{"compound": "bare W(110) versus methylated amorphous SiO2 (a model of SiOCH), with 2.8 Si-CH3 and 1.4 OH per nm²", "system": "initial uptake of bis(ethylcyclopentadienyl)ruthenium with no inhibitor, precursor at 10 Pa", "method": "transition-state theory on optB88-vdW//r2SCAN+rVV10 (no better than guessing on published processes)", "remark": "r2SCAN+rVV10 missed its lab check on sticking probabilities; first steps on ideal surfaces, not a film's selectivity; one patch of a glass that a learned potential made; the limits are for a further step that takes 1 s or no time; the slab may have a lower form; this approach missed its lab check on selectivity; uptake on SiOCH may be too high; uptake on W(110) may be too high", "lower bound on the uptake rate on W(110) relative to that on SiOCH at 150 °C, as log10": 14.4, "upper bound of log_10(r_W(110)/r_SiOCH), r = uptake rate, at 150 °C": 18.1}